DFT results

Au$_6$Ag$_5$Ge (001) in No. 71 (d$_{slab}$ = 18.3 Å) was studied in PBEsol, where its E$_{vac}$ − E$_F$ equals 4.73 eV.
Po replacing S in Mg$_2$OS in No. 59 (on 1 of 8 sublattice sites) was studied in r2SCAN, where its substitutional energy equals 3.13 eV.
Within r2SCAN, a neutral Mo-on-W antisite defect (site 2 of 3) in W$_7$Mo$_5$ in No. 65 (24-site supercell, μ_Mo at the Mo-rich limit) is found to have a formation energy E$_f$ of 0.00 eV.
Within r2SCAN, a neutral Ga-on-Mg antisite in Mg2TiGa in P4/mmm (32-atom cell) is found to have an average outward breathing displacement of the defect's nearest neighbours of -0.038 Å and a maximum host-atom displacement of 0.121 Å.
Within r2SCAN, Pt$_3$Zn$_2$ in No. 166 is found to have a formation enthalpy of -0.41 eV/atom.
ordered Sn$_{0.25}$Si$_{0.25}$Ge$_{0.5}$ (010) in No. 26 (H-terminated 7.1 Å slab) was studied in HISS, where its VBM depth below vacuum equals 4.87 eV.
The (100) surface of MnCo in Pmma (11.6 Å film) was studied in PBEsol, where its density of states within about 0.2 eV of the Fermi energy equals 1.287 states/eV per atom.
The (100) surface of VPd2NiGe2 in P21/m (6.2 Å film) was studied in PBEsol, where its γ$_{surf}$ equals 1.13 J/m².